First-principles data

Ca3SbO (space group Pm-3m) | r2SCAN+rVV10 | theoretical density: 3.96 g/cm^3 | energy above the convex hull of competing phases: 135 meV atom⁻¹ | energy of cohesion: 4.29 eV atom⁻¹ | density of states at the Fermi energy: 0.50 per eV per atom
ε-FeSi, without spin polarization | r²SCAN | theoretical density: 6.53 g/cm^3 | energy of cohesion: 4.94 eV atom⁻¹; vs experiment: FeSi (P213): density 6.1 g/cm³ (300 K)
BaSF (space group No. 64) | r²SCAN | theoretical density: 4.38 g/cm^3 | energy above the convex hull of competing phases: 24 meV atom⁻¹ | energy of cohesion: 4.86 eV atom⁻¹
Zr16Te31 (space group P3m1) | r²SCAN | theoretical density: 5.73 g/cm^3 | energy above the convex hull of competing phases: 28 meV atom⁻¹ | energy of cohesion: 4.47 eV atom⁻¹ | density of states at the Fermi energy: 0.40 per eV per atom
La5AuTe4 (space group I4/m) | r2SCAN+rVV10 | theoretical density: 7.05 g/cm^3 | energy of cohesion: 5.14 eV atom⁻¹ | density of states at the Fermi energy: 0.413 per eV per atom
Ca<sub>2</sub>YAu<sub>2</sub>O<sub>4</sub>Cl (space group No. 164) | r²SCAN | theoretical density: 6.16 g/cm^3 | energy of cohesion: 5.16 eV atom⁻¹
PdSn2 (space group Pm-3m) | r²SCAN | theoretical density: 8.51 g/cm^3 | energy above the convex hull of competing phases: 76 meV atom⁻¹ | energy of cohesion: 3.80 eV atom⁻¹ | density of states at the Fermi energy: 0.28 per eV per atom
MnTe<sub>2</sub> (space group No. 164) | r2SCAN+U | theoretical density: 6.12 g/cm^3 | energy above the convex hull of competing phases: 121 meV atom⁻¹ | density of states at the Fermi energy: 0.44 per eV per atom; vs experiment: MnTe2 (Pa-3): density 6.15 g/cm³ (from lattice constant)